rhombohedral diantimony tritelluride, substitutional Si impurity at the Te site, 3a site, 6-fold coordinated by Sb, average neighbour distance 3.17 Å, at the chemical potentials giving the lowest formation energy, μ_Si = -0.02 eV and μ_Te = -0.22 eV referenced to the elements
functional: r2SCAN+rVV10 with HSE06 band edges
remark: an unsure finite-size correction; not checked against measurements
formation energy with Fermi level at valence band top (charge -2): 1.55 eV
formation energy with Fermi level in mid gap: 1.12 eV

gas-phase EI fragmentation pathway NbO(OH) + e⁻ → Nb(OH) + O⁺ + 2e⁻
functional: r2SCAN-D4//ωB97X-D3(BJ)
remark: not checked against measurements
thermochemical threshold energy at 0 K: 21.21 eV

a single Ni adatom on W(100)
functional: r2SCAN+rVV10
remark: the slab's magnetism may be an artefact
energy change on exchange with a surface atom: 0.698 eV

oxygen vacancy in amorphous indium–gallium–zinc oxide (In:Ga:Zn atomic ratio 2:1:1), simulation cell of 171 atoms, sample ID 6, Fermi level at the conduction band bottom, energies vs. ½O2
functional: r2SCAN
remark: a learned potential made the glass; not checked against measurements
formation energy at the most stable site (charge +2): 1.69 eV
formation energy at the most stable site (charge 0): 2.71 eV

loss of one H atom from adsorbed CH3NC(CH3)NCH2 to the Rh(111) surface, leaving CH3NC(CH3)NCH* and H*
functional: rev-vdW-DF2
remark: not checked against measurements
reaction energy (each species adsorbed separately): -0.03 eV

gas-phase dissociative electron attachment e⁻ + PhEt → C8H9 (SMILES C[CH]c1ccccc1) + H⁻, parent molecule: ethylbenzene
functional: r2SCAN-D4//ωB97X-D3(BJ)
remark: not checked against measurements
thermochemical threshold energy at 0 K: 2.75 eV

Li3Pd [Fm-3m]
functional: r2SCAN + Boltzmann transport with electron-phonon scattering
remark: this method missed its lab check
phonon-limited resistivity at 295 K: 10.6 μΩ cm
electron mean free path at 295 K, as ρλ over the phonon-limited resistivity: 12.3 nm

the aqueous cleavage of the Si-Si bond of SiH(SiH3)(OH)-SiH3 (a cluster model of silicon) by water (helped by H3PO4), 3 further explicit waters, etchant at 1 mol/L, associative path
functional: PBE0-D3(BJ)/SMD//B3LYP-D4
remark: this method missed its lab check; the change with temperature is unreliable
log10 of the Eyring rate per bond in s⁻¹ (80 °C, 1 mol/L of etchant): -4.0
log10 of the Eyring rate per bond in s⁻¹ (160 °C, 1 mol/L of etchant): -2.8

a-InGaO (In:Ga = 1:5), O atom (bonded to 1 In and 3 Ga at 1.86 to 2.32 Å), undefected host, quenched structure no. 2
functional: HSE06 on r2SCAN geometries
remark: such values missed their lab check; a learned potential made the glass
quadrupole coupling C_Q of ¹⁷O: -2.74 MHz

4H-SiC [P63mc], B on Si's site, 4H polytype, charge 0, spin 1/2, on the hexagonal site of Si, about Cs symmetry, nucleus: B with 3 C at 1.65 to 1.66 Å, part of the defect, 2.41 Å from the atom with the most spin
functional: r2SCAN on HSE06 geometries
remark: in a test radical the isotropic part was over 25% off the all-electron value
isotropic ¹¹B hyperfine coupling a: -6.43 MHz
axial ¹¹B hyperfine coupling b (A∥ = a + 2b): 1.61 MHz

scission of surface-bound CH3NCH2CH into surface-bound CH3N and CH2CH on the Ni/Si termination of NiSi(111)
functional: r2SCAN+rVV10//rev-vdW-DF2
remark: the same calculation in rev-vdW-DF2 missed its lab check
activation barrier from the adsorbed reactant: 1.44 eV

bixbyite diindium trioxide, substitutional Ga impurity at the In site, In site with S6 symmetry, neutral charge state
functional: r2SCAN
displacement of Ga from the lattice site: 0.00 Å